Within DFT (PBEsol), cubic Ni4N (under biaxial strain of -2.4% in the (001) plane, other dimensions fixed) is found to have a magnetic moment per atom of 0.24 Bohr magnetons per atom.

rhombohedral ordered Mg0.5Zn0.5Te [R3m] ((0001) in-plane biaxial strain of +1.5%) was studied in DFT (r2SCAN), where its length of lattice vector a equals 4.502 Å, its lattice parameter c equals 21.69 Å, its density ρ equals 4.512 g cm⁻³, its mean nearest-neighbour (NN) spacing equals 2.702 Å, its smallest first-neighbour distance of zinc equals 2.656 Å and its first-shell Zn bond distance (max.) equals 2.723 Å.